DFT results

SnZn2HgCs2Te6 (space group C2/c) / r2SCAN+rVV10 / theoretical density 5.45 g cm⁻³ / energy relative to competing phases 7 meV/atom / cohesive energy 2.67 eV/atom
NaInBiSb3 (space group Pnma), temperature: 600, bands: hse06 / Boltzmann transport with scattering in proportion to the density of states (r2SCAN's bands fitted to HSE06's, with spin-orbit coupling) / thermoelectric power of the undoped compound at 600 K, with relaxation time inversely proportional to the density of states -291 μV/K
Cu3CsSeS2 (space group P42/mmc) / r2SCAN, from the optical spectrum / ω_p,intra 2.66 eV
Mg4HfN4 (magnesium hafnium nitride) (space group P2/m) / r2SCAN meta-GGA / shear elastic modulus 65 GPa / modulus of elasticity 168 GPa
LiAg2SbO4 (space group P2/m), temperature: 300, grain: 50 / r2SCAN meta-GGA / largest eigenvalue of κ_lat (r2SCAN, phonon BTE, T = 300 K) 12.10 W m-1 K-1 / isotopically pure average lattice thermal conductivity at 300 K (r2SCAN, BTE) 7.28 W m-1 K-1 / 4-phonon to total scattering rate ratio for heat-carrying modes (phonon BTE, r2SCAN, 300 K) 20.6 % / MFP below which phonons contribute 50% of κ_lat at 300 K (r²SCAN, BTE) 28.6 nm / κ_ph,a (300 K, r2SCAN BTE) 3.09 W m-1 K-1 / r2SCAN lattice thermal conductivity κ_L in the b direction at 300 K from the phonon Boltzmann equation 6.52 W m-1 K-1
Au-Hg compound Au2Hg3 (space group P4132), (100) surface plane / r2SCAN meta-GGA (remark: perhaps lowered by a distortion) / E_surf 0.21 J m-2
Mg4VO5 (space group P-3m1) / r2SCAN+U / shear elastic modulus 130 GPa / modulus of elasticity 310 GPa
anatase HfO2 (space group I41/amd) / r2SCAN meta-GGA / computed band gap 5.02 eV; vs experiment: HfO2 (phase not stated): band gap = 5.8 eV (approximate)
GaSCl (space group Pbca), (001) surface / r2SCAN meta-GGA / E_surf 0.03 J m-2
carborundum (SiC) (space group P-3m1), temperature: 900, bands: hse06, carriers: holes, doping: 19 / perturbation theory (r2SCAN) / ε_inf specified in the AMSET settings 6.8
Hg2PoF5 (space group P41212) / r2SCAN meta-GGA / minimum principal-axis plasma energy ħω_p,min 0.03 eV / second-largest principal plasma energy ħω_p as a fraction of the largest 1 / α_sol (flat surface) 54 % / visible light transmittance of a film 10 nm thick 98 % / −Re(ε)/Im(ε) at a wavelength of 633 nm 0.00 / reflectance (633 nm) 55 %
CuZnAuSiTe4 (space group I-4) / HSE06 hybrid DFT / ΔE_f -0.26 eV/atom